{"formula": "MgCd2Se3", "sg": "Imm2", "case": "temperature: 300, mass of: Mg, mass: 112.4", "xc": "Boltzmann equation in r2SCAN+rVV10, with Mg's mass set to 112.4", "wave-like tunneling fraction of the lattice thermal conductivity at 300 K from the Boltzmann transport equation in r2SCAN with the mass of one element altered [%]": 1.44, "Γ_4ph/Γ_total of heat-carrying phonons at 300 K (r2SCAN, BTE, mass of one element changed) [%]": 32.2, "mean free path Λ_50 at which the normalized cumulative κ_lat reaches 0.5 (r²SCAN BTE, one element's mass modified, T = 300 K) [nm]": 154.8, "a-axis lattice thermal conductivity κ_lat at 300 K with mass substitution on one element (r2SCAN, phonon BTE) [W m⁻¹ K⁻¹]": 7.24, "phonon thermal conductivity along the b axis at T = 300 K from r²SCAN Boltzmann transport calculations with the mass of one atomic species modified [W m⁻¹ K⁻¹]": 6.20, "lattice thermal conductivity along the c axis at 300 K (BTE, r2SCAN, one element's mass modified) [W m⁻¹ K⁻¹]": 7.00}
{"formula": "BaY2NiO5", "sg": "Immm", "case": "(010) facet", "xc": "r2SCAN meta-GGA", "VBM depth below vacuum [eV]": 5.0}